Computed values

Crystal & Symmetry & Case & Functional & Remark & Result \\
\hline
alpha-Al$_2$O$_3$ & R$\bar{3}$c & interstitial nitrogen, charge -3, no free-carrier scattering, 1e20 defects/cm³, averaged over directions & PBEsol (partly with r2SCAN force constants) + T-matrix and Boltzmann transport & the same calculation in r2SCAN missed its lab check on dopants that give free carriers; the defect's scattering is probably a little low & κ$_L$ reduction at room temperature 26 %; increase in thermal resistivity at room temperature 9.8 m K/kW \\
the gas-phase reaction MoCl5 + cyclo[OSiH2OSiH2] → Mo(OSiH2OSiH2Cl)Cl4 & - & second reactant: a molecular model of a siloxane ring of two Si; surface modeled: silica & ωB97X-D3(BJ) & - & distance between the Mo and Cl atoms of the reacting bond in the first reactant 2.28 Å; MBO(Mo–Cl) for the reacting bond in the first reactant 1.13; Mo partial charge in the first reactant (Hirshfeld scheme) 0.65 e; d(Si–O) of the reacting bond in the second reactant 1.68 Å; Mayer's bond order for the reacting silicon-oxygen bond in the second-listed reactant 1.06; Hirshfeld charge of the reacting Si atom in the second reactant 0.5 e \\
surface reaction BHN(C(CH$_3$)(NCH$_3$))(CH$_3$)(ads) → Me-amd(ads) + BH(ads) on Ru(10$\bar{1}$5) & - & Me-amd: N,N'-dimethylacetamidinate & harmonic transition-state theory on r2SCAN+rVV10//rev-vdW-DF2 & the same calculation in rev-vdW-DF2 missed its lab check on barriers; the barrier may be far too high, as the path may not begin at the reactant's lowest pose & log10 of the reverse reaction rate per site in s⁻¹ at unit coverages and 300 °C 3.6 \\
gas-phase dissociative ionization e⁻ + CdMe → Cd + CH3⁺ + 2 e⁻ & - & - & r2SCAN-D4//ωB97X-D3(BJ) & not checked against measurements & thermochemical threshold at 0 K 10.58 eV \\